Computed values

Formula & Case & Functional & Ionization potential [eV] \\
\hline
tetragonal WPbO$_{4}$(001) & 9.0 Å slab & DFT-r2SCAN & 7.3 \\